Simulation summary

zinc blende gallium arsenide (F-43m), Si-Si pair (Si(As)–Si(As)), charge -1, spin 1/2, about C2v symmetry, nucleus: As with 4 Ga at 2.45 to 2.49 Å, 4.01 Å from the atom with the most spin, mean of 2 alike by r2SCAN on HSE06 geometries (remark: probably depends on the cell's size) -> arsenic-75 quadrupolar coupling constant CQ 13.8 MHz, net unpaired spin inside the atomic Voronoi polyhedron 0.045 electrons
a-Ga-Zn-O (cation ratio Ga:Zn = 2:1), O atom (neighbours Ga at 1.81 Å (which has 4 O), Zn at 1.93 Å (4 O), Zn at 1.93 Å (4 O)), sample 6, generated by quenching, no defect introduced, smeared by 1 eV, energy axis anchored to the peak position measured for ZnO by LAK with a full core hole on r2SCAN geometries (remark: not checked against measurements; a learned potential made the glass) -> height of the only peak in the O K-edge absorption cross-section 1.08 Mb
CaTiO3 (perovskite, 8 f.u. cell, 2 Ba in place of Ca, 2 Hf in place of Ti), one SQS, stress-free, space group Cc by DFT-PBEsol (remark: not checked against measurements) -> min. optical phonon freq. at Γ (40 atoms/cell, no NAC) 77 1/cm, highest optical phonon frequency at q = 0 (40-atom cell, no non-analytical correction) 817 1/cm
amorphous Ga2O3, O atom (neighbours Ga at 1.79 Å (which has 4 O), Ga at 1.87 Å (5 O), Ga at 1.99 Å (6 O)), defect-free, quenched sample 6 by LAK ΔSCF on r2SCAN geometries (remark: not checked against measurements; a learned potential made the glass) -> O 1s BE shift vs. mean O BE of the defect-free film -0.09 eV
Ru(0001) + 1/4 ML O (hcp hollows, 2×2), band of the bend of CH bonded to two C and Ru (the 6th highest in wavenumber of 7 such; 4 modes per cell) at the reacting site after the step RuCp2 → Ru(C5H5)* + C5H5*, simulation cell of 1.0 nm² by rev-vdW-DF2 (remark: not checked against measurements; another conformer than in r2SCAN+rVV10; the product may have lower forms) -> absolute IR intensity A per cell (E-field perpendicular to the surface) 0.6 km/mol
Si(100)-(2×1), with one H on each dimer atom, band of the Si-H stretch of SiH bonded to three Si (the lower in wavenumber of 2 such; one mode per cell) at the reacting site after the step Si-H* + Mo(NtBu)2(NMe2)2 → Si-Mo(NtBu)2(NMe2)* + HNMe2, 1.2 nm² cell by r2SCAN+rVV10 (remark: the product may have lower forms) -> ω_harm 2139 1/cm, Morse-corrected vibrational frequency 2057 1/cm, harmonic frequency ω of the deuterated analog (D for H) 1538 1/cm
clean m-HfO2(001), surface Hf atom (bonded to 6 O, and to F of the adsorbate; 1.2 Å below the adsorbate-free surface's top heavy atom) beside reacted MoF6 (split into F4Mo (on Hf and O) and 2 × F (on Hf)), adsorbed at an areal density of 0.95/nm² by HSE06 ΔSCF on r2SCAN+rVV10 geometries (remark: its lab check passed, but had no case like this; the surface is metastable, as it has a lower form; its calibration, in a metal, may not carry over; other products may be lower; less sure for a transition metal in a compound) -> binding energy Eb of the hafnium 4f7/2 level with respect to the vacuum level of the surface without adsorbates (calibrated to one measured line) 22.54 eV
bare Ti(0001) slab, Cl atom (in Cl4Mo; bonded to Mo, and to 3 Ti of the surface; one of 3 alike) of the adsorbed product of the step MoCl5 → MoCl4* + Cl*, adsorbed at an areal density of 0.84/nm² by RPBE ΔSCF on r2SCAN+rVV10 geometries (remark: its lab check passed, but had no case like this; the product may have lower forms) -> binding energy of the Cl 2p3/2 photoemission line (zero at the Fermi level, calibrated using one measured line) 200.01 eV
nickel monoaluminide (Pm-3m), vacancy-mediated migration of Cd, Al-substitutional, in a pair with V_Al, rich limits at Δμi = 0 or zero vacancy formation energy, whichever is reached first, without other compounds by DFT-r2SCAN (remark: this method missed its lab check; an upper bound; diffusion in real samples may be far faster) -> diffusion activation energy at the equilibrium vacancy concentration under Ni-rich conditions 2.90 eV, diffusion activation energy at the equilibrium vacancy concentration under Al-rich conditions 3.96 eV
α-Al2O3 (R-3c), Si on Al's site next to interstitial H, net spin 1 μB at charge -1 and 0 μB at charge -2, in a metastable form at charge -2 by r2SCAN + one-dimensional multiphonon theory with HSE06 coupling (remark: such values missed their lab check badly, and real capture can be far faster) -> electron capture cross section by direct multiphonon emission at 300 K for the defect in charge state -1 3.3e-18 cm²
a Ge dangling bond (backed by three O) near the interface of GeO2 on Ge(001), 3.7 Å into the amorphous GeO2 from interface 2, total charge 0, reaction: Ge• + HF → Ge-F + H by r2SCAN+rVV10 (remark: one path at one site in one model; not checked against measurements) -> energy of the reaction-path starting point relative to the neutral dangling bond and HF at infinite separation -0.74 eV, ETS − E(DB⁰) − E(HF, gas) 0.94 eV, FS energy referenced to the separated reactants, neutral dangling bond and gas-phase HF 0.55 eV, reaction energy at infinite separation of reactants and products 0.69 eV
a 4-atom In cluster on bare Ge(100), with buckled dimers (p(2×2)), lowest form found, unreacted with the surface by r2SCAN+rVV10 (remark: this method missed its lab check) -> Eb/n relative to isolated adatoms (positive = attractive) 0.35 eV, per-atom atomisation energy of the adsorbed cluster into gas-phase atoms, leaving the clean slab 2.88 eV, binding energy relative to separate adsorbed clusters of 2 and 2 atoms (positive if bound) 0.07 eV
aqueous Si-O scission with F⁻ as the etching species (SiH(GeH3)2-OH cluster for SiGe), plus 3 explicit H2O, etchant conc. 1 M, proceeding associatively by r2SCAN-D4/SMD//B3LYP-D4 (remark: this method missed its lab check) -> G(reactant complex) − G(separated reactants) at 25 °C 13.8 kJ/mol, G(TS1) − G(separated reactants) for Si–F formation at 25 °C 36.6 kJ/mol, ΔG(separated reactants → intermediate adduct) at 25 °C 23.4 kJ/mol, ΔG(separated reactants → product complex) at 25 °C 82.9 kJ/mol
tungsten carbide (P-6m2), WC-type phase, uniaxially strained normal to (11-20), no Poisson relaxation by DFT-r2SCAN -> ΔV/V0 at 18% tensile strain 18.0 %, ΔV/V0 at 21% tensile strain 21.0 %, ΔV/V0 at 24% tensile strain 24.0 %, ΔV/V0 at 27% tensile strain 27.0 %, ΔV/V0 at 30% tensile strain 30.0 %, ΔV/V0 at 33% tensile strain 33.0 %
pre-reaction complex of the gas-phase ligand exchange SiF(CH3)3 + Al(CH3)3 → Si(CH3)4 + Al(CH3)2F, 2S+1 = 1 by ωB97X-D3(BJ) -> entropy difference ΔS vs. free reactants (298 K, 1 bar) -155.6 J/(mol K), overall charge on the first reactant's atoms by Hirshfeld (stockholder) partitioning 0.25 e
H-containing S_C complex near the SiO2/4H-SiC(11-20) interface, interface 1, 2.2 Å inside the 4H-SiC by DFT-HSE06 (remark: one site in one model) -> net spin magnetic moment in charge state 0 1 μB, Hirshfeld spin on the main spin-bearing atom, Si, q = 0 0.18 μB